Calculated properties

Formula; Space group; System; Theory; Result
tetragonal Fe5Zn; P4/mmm, no. 123; -; PBEsol+DMFT; "highest long-lived on-site d-electron moment in the paramagnetic (PM) phase 1.843 μ_B; highest instantaneous on-site magnetic moment of the d electrons 2.358 μ_B"
tetragonal Fe6GaTl; P4/mmm, no. 123; -; PBEsol+DMFT; "highest long-lived on-site d-electron moment in the paramagnetic (PM) phase 2.194 μ_B; highest instantaneous on-site magnetic moment of the d electrons 2.534 μ_B"
cubic Cr4AgZnSe8; F-43m, no. 216; -; PBEsol+DMFT; "highest long-lived on-site d-electron moment in the paramagnetic (PM) phase 3.229 μ_B; highest instantaneous on-site magnetic moment of the d electrons 3.447 μ_B"
monoclinic MoPO5; C2/c, no. 15; under 6 GPa; PBEsol+DMFT; "highest long-lived on-site d-electron moment in the paramagnetic (PM) phase 0.750 μ_B; highest instantaneous on-site magnetic moment of the d electrons 1.675 μ_B; quasiparticle mass enhancement factor m*/m_b 1.918"
orthorhombic VMnIrNi; Pmmm, no. 47; -; PBEsol+DMFT; "highest long-lived on-site d-electron moment in the paramagnetic (PM) phase 1.435 μ_B; highest instantaneous on-site magnetic moment of the d electrons 2.434 μ_B; quasiparticle mass enhancement factor m*/m_b 2.496"
cubic CoNi3Se4; P-43m, no. 215; -0.5% isotropic strain within the (110) plane; PBEsol+DMFT; "highest long-lived on-site d-electron moment in the paramagnetic (PM) phase 0.501 μ_B; highest instantaneous on-site magnetic moment of the d electrons 1.572 μ_B; quasiparticle mass enhancement factor m*/m_b 1.486"
TaCoIr; Pmmm; -; PBEsol+DMFT; "highest long-lived on-site d-electron moment in the paramagnetic (PM) phase 0.199 μ_B; highest instantaneous on-site magnetic moment of the d electrons 1.468 μ_B; quasiparticle mass enhancement factor m*/m_b 1.241"
orthorhombic PdRu5Ge3; Amm2, no. 38; same cell size and shape as PdPt5Ge3; PBEsol+DMFT; "highest long-lived on-site d-electron moment in the paramagnetic (PM) phase 0.516 μ_B; highest instantaneous on-site magnetic moment of the d electrons 1.635 μ_B; quasiparticle mass enhancement factor m*/m_b 1.450"
orthorhombic LaNiO3; Imma, no. 74; -3% isotropic strain within the (001) plane; PBEsol+DMFT; "highest long-lived on-site d-electron moment in the paramagnetic (PM) phase 0.520 μ_B; highest instantaneous on-site magnetic moment of the d electrons 1.333 μ_B; quasiparticle mass enhancement factor m*/m_b 2.535"
Co4Pd5Ni; P2/m; -; PBEsol+DMFT; "highest long-lived on-site d-electron moment in the paramagnetic (PM) phase 1.809 μ_B; highest instantaneous on-site magnetic moment of the d electrons 1.953 μ_B"
C15 HfNi2; -; -; PBEsol+DMFT; "highest long-lived on-site d-electron moment in the paramagnetic (PM) phase 0.043 μ_B; highest instantaneous on-site magnetic moment of the d electrons 1.049 μ_B; quasiparticle mass enhancement factor m*/m_b 1.198"
rhombohedral LaScRu2O6; R3, no. 146; -; PBEsol+DMFT; "highest long-lived on-site d-electron moment in the paramagnetic (PM) phase 0.761 μ_B; highest instantaneous on-site magnetic moment of the d electrons 1.446 μ_B; quasiparticle mass enhancement factor m*/m_b 2.363"
CdMoN2; P63mc; -; PBEsol+DMFT; "highest long-lived on-site d-electron moment in the paramagnetic (PM) phase 0.000 μ_B; highest instantaneous on-site magnetic moment of the d electrons 1.668 μ_B; quasiparticle mass enhancement factor m*/m_b 1.042"
RuS2; P42/mnm; -; PBEsol+DMFT; "highest long-lived on-site d-electron moment in the paramagnetic (PM) phase 0.066 μ_B; highest instantaneous on-site magnetic moment of the d electrons 1.472 μ_B; quasiparticle mass enhancement factor m*/m_b 1.081"
orthorhombic Ir3Fe3Pd; Cmcm, no. 63; -; PBEsol+DMFT; "highest long-lived on-site d-electron moment in the paramagnetic (PM) phase 2.336 μ_B; highest instantaneous on-site magnetic moment of the d electrons 2.657 μ_B"
monoclinic Ni3As2Te2; C2/m, no. 12; -; PBEsol+DMFT; "highest long-lived on-site d-electron moment in the paramagnetic (PM) phase 0.085 μ_B; highest instantaneous on-site magnetic moment of the d electrons 1.006 μ_B; quasiparticle mass enhancement factor m*/m_b 1.208"